Calculated properties

## free-standing (101) slab of polar orthorhombic (Pca21) HfO<sub>2</sub> with 8 cation layers, polar axis c, with 1 × (3 O replaced by 2 N) on each face per 36 Å² cell, faces named by its polarization as cut
r2SCAN+rVV10 results
remark: not checked against measurements; the film left that phase as it relaxed, and what it became depends on the search
change from the bulk in the spacing between cation layers 1 and 2 (counted from the polarization's positive face): -18.6 %
change from the bulk in the spacing between cation layers 2 and 3 (counted from the polarization's positive face): 6.3 %
change from the bulk in the spacing between cation layers 3 and 4 (counted from the polarization's positive face): 6.7 %
change from the bulk in the spacing between cation layers 4 and 5 (counted from the polarization's positive face): 6.3 %
change from the bulk in the spacing between cation layers 5 and 6 (counted from the polarization's positive face): 6.6 %
change from the bulk in the spacing between cation layers 6 and 7 (counted from the polarization's positive face): 6.3 %

## unsupported 4-cation-layer slab model of the rutile (P42/mnm) TiO<sub>2</sub> (110) surface, 2×1 lateral supercell (A = 38 Å²), top and bottom surfaces each carrying 5 H<sub>2</sub>O
r2SCAN+rVV10 results
remark: not checked against measurements
change from the bulk in the spacing between cation layers 1 and 2 (counted from the surface, mean of both faces): 0.3 %
change from the bulk in the spacing between cation layers 2 and 3 (counted from the surface, mean of both faces): 0.4 %

## free-standing (111) slab of polar orthorhombic (Pca21) Hf<sub>0.5</sub>Zr<sub>0.5</sub>O<sub>2</sub> with 3 cation layers, P along c, Hf and Zr ordered on alternate planes, F⁻ adsorption on the positive side and F-for-O substitution on the negative side, 1 of each per 45 Å²
r2SCAN+rVV10 results
remark: not checked against measurements
change from the bulk in the spacing between cation layers 1 and 2 (counted from the polarization's positive face): 0.3 %
change from the bulk in the spacing between cation layers 2 and 3 (counted from the polarization's positive face): -0.5 %

## β-Ga<sub>2</sub>O<sub>3</sub>(-201) slab in vacuum (6 cation layers, bulk space group C2/m), indexed on a 12.2 × 3.0 × 5.8 Å cell, 2×1 cell, with 1 × (3 O replaced by 2 N) on each face per 45 Å² cell
r2SCAN+rVV10 results
remark: not checked against measurements
change from the bulk in the spacing between cation layers 1 and 2 (counted from the surface, mean of both faces): -6.7 %
change from the bulk in the spacing between cation layers 2 and 3 (counted from the surface, mean of both faces): -2.4 %
change from the bulk in the spacing between cation layers 3 and 4 (counted from the surface, mean of both faces): 2.6 %

## a free-standing (001) film of 4 cation layers cut from polar orthorhombic (Pca21) ZrO2, polar axis c, with 2 H2O taken up on each face and 1 × (H⁺ taken off on the positive face and H⁺ added on the negative face) per 27 Å² cell
r2SCAN+rVV10 results
remark: not checked against measurements
change from the bulk in the spacing between cation layers 1 and 2 (counted from the polarization's positive face): -0.3 %
change from the bulk in the spacing between cation layers 2 and 3 (counted from the polarization's positive face): -0.2 %
change from the bulk in the spacing between cation layers 3 and 4 (counted from the polarization's positive face): -0.6 %

## isolated slab of 6 cation layers cleaved from bulk α-Al<sub>2</sub>O<sub>3</sub> (corundum, R-3c) along the (11-20) plane, H<sub>2</sub>O adsorbed on both surfaces at 5 per 36 Å² each, indexed to lattice parameters 4.8, 4.8 and 13.0 Å
r2SCAN+rVV10 results
remark: not checked against measurements
change from the bulk in the spacing between cation layers 1 and 2 (counted from the surface, mean of both faces): 0.4 %
change from the bulk in the spacing between cation layers 2 and 3 (counted from the surface, mean of both faces): -0.2 %
change from the bulk in the spacing between cation layers 3 and 4 (counted from the surface, mean of both faces): -0.1 %